Computed values

Within HSE06, a vacancy on the P site near the interface of Al2O3 and In-terminated InP (001) (4.9 Å into the InP from interface 2, the lower cation-terminated (001) face of InP against Al2O3, at a site bonded to 4 In) (remark: one site in one model; a metastable level; this method missed its lab check) is found to have a transition level above valence band of InP (+3/+2) of 0.48 eV, a transition level below conduction band of InP (+3/+2) of 0.84 eV, a transition level above valence band of amorphous Al2O3 (+3/+2) of 1.75 eV, a transition level below conduction band of amorphous Al2O3 (+3/+2) of 3.69 eV, a transition level above valence band of InP (+2/+1) of 0.12 eV and a transition level below conduction band of InP (+2/+1) of 1.20 eV.